HSE06 + SOC run on NbTe₄ (niobium tetratelluride) (P4/mcc, tetragonal) finished: undoped carriers of each sign (300 K) = 1.1e+21 per cm³, undoped carriers of each sign (600 K) = 1.1e+21 per cm³, undoped carriers of each sign (900 K) = 1.2e+21 per cm³
r2SCAN + SOC run on HfS₃ (hafnium trisulfide) (P2₁/m, monoclinic) finished: undoped carriers of each sign (900 K) = 3.3e+16 per cm³
r2SCAN + SOC run on In₆Se₇ (P2₁/m, monoclinic) (remark: The undoped crystal's own electrons and holes change the coefficient by 10 μV/K or more up to 10¹⁹ per cm³ at 300 K, up to 10¹⁹ at 600 K and up to 10²⁰ at 900 K, and the second set's often at heavier doping and lower temperature too. Those values, of which some even have their sign reversed, hang on the gap, and on giving electrons and holes the same relaxation time. r2SCAN usually makes a gap too narrow. HSE06 gives these bands a gap of 0.30 eV) finished: undoped carriers of each sign (300 K) = 1.3e+18 per cm³, undoped carriers of each sign (600 K) = 8.2e+18 per cm³, undoped carriers of each sign (900 K) = 2.4e+19 per cm³
HSE06 + SOC run on Zr₂TiSe₆ (C2/m, monoclinic) finished: undoped carriers of each sign (300 K) = 2.4e+15 per cm³, undoped carriers of each sign (600 K) = 8.1e+17 per cm³, undoped carriers of each sign (900 K) = 8e+18 per cm³
HSE06 + SOC run on Bi₈Te₉ (R3̄m, rhombohedral) finished: undoped carriers of each sign (300 K) = 3.2e+19 per cm³, undoped carriers of each sign (600 K) = 5.8e+19 per cm³, undoped carriers of each sign (900 K) = 9.3e+19 per cm³
r2SCAN + SOC run on SrCuBi (P63/mmc) (remark: The undoped crystal's own electrons and holes change the coefficient by 10 μV/K or more up to 10¹⁹ per cm³ at 300 K, up to 10²⁰ at 600 K and up to 10²⁰ at 900 K, and the second set's often at heavier doping and lower temperature too. Those values, of which some even have their sign reversed, hang on the overlap, and on giving electrons and holes the same relaxation time. r2SCAN can close a real gap) finished: undoped carriers of each sign (300 K) = 2.8e+19 per cm³, undoped carriers of each sign (600 K) = 5.7e+19 per cm³, undoped carriers of each sign (900 K) = 9.7e+19 per cm³
HSE06 + SOC run on La₄YN₅ (I4, tetragonal) finished: undoped carriers of each sign (600 K) = 5.5e+15 per cm³, undoped carriers of each sign (900 K) = 2.5e+17 per cm³
HSE06 + SOC run on CuSbAs₂ (I4̄2d, tetragonal) finished: undoped carriers of each sign (300 K) = 1.2e+19 per cm³, undoped carriers of each sign (600 K) = 2.7e+19 per cm³, undoped carriers of each sign (900 K) = 5.3e+19 per cm³
HSE06 + SOC run on YRh₃C (Pm3̄m, cubic) finished: undoped carriers of each sign (300 K) = 5.4e+20 per cm³, undoped carriers of each sign (600 K) = 5.6e+20 per cm³, undoped carriers of each sign (900 K) = 6e+20 per cm³
HSE06 + SOC run on Sr₂Mg₂As₃ (C2/m, monoclinic) finished: undoped carriers of each sign (600 K) = 5.4e+15 per cm³, undoped carriers of each sign (900 K) = 2.6e+17 per cm³
r2SCAN + SOC run on SrLaAgSe₂S (Cmcm, orthorhombic) finished: undoped carriers of each sign (900 K) = 8.2e+14 per cm³
r2SCAN + SOC run on Ba₃Al₂P₄ (C2/c, monoclinic) finished: undoped carriers of each sign (900 K) = 3.1e+16 per cm³
r2SCAN + SOC run on kesterite Ag2ZnGeS4 (I-4) finished: undoped carriers of each sign (900 K) = 9e+15 per cm³
HSE06 + SOC run on ThAs2 (Pnma) finished: undoped carriers of each sign (300 K) = 9e+19 per cm³, undoped carriers of each sign (600 K) = 1.1e+20 per cm³, undoped carriers of each sign (900 K) = 1.5e+20 per cm³
r2SCAN + SOC run on YAuSn (P6₃mc, hexagonal) (remark: The undoped crystal's own electrons and holes change the coefficient by 10 μV/K or more up to 10²⁰ per cm³ at 300 K, up to 10²⁰ at 600 K and up to 10²⁰ at 900 K, and the second set's often at heavier doping and lower temperature too. Those values, of which some even have their sign reversed, hang on the overlap, and on giving electrons and holes the same relaxation time. r2SCAN can close a real gap. HSE06 gives these bands no gap) finished: undoped carriers of each sign (300 K) = 2.2e+20 per cm³, undoped carriers of each sign (600 K) = 2.5e+20 per cm³, undoped carriers of each sign (900 K) = 3e+20 per cm³
r2SCAN + SOC run on Ag3Sc(AsO4)2 (C2/m) (remark: The undoped crystal's own electrons and holes change the coefficient by 10 μV/K or more up to 10¹⁸ per cm³ at 900 K, and the second set's often at heavier doping and lower temperature too. Those values hang on the gap, and on giving electrons and holes the same relaxation time. r2SCAN usually makes a gap too narrow. HSE06 gives these bands a gap of 2.61 eV; The holes are so heavy that they may hop rather than move in bands, which the calculation assumes) finished: undoped carriers of each sign (900 K) = 4e+16 per cm³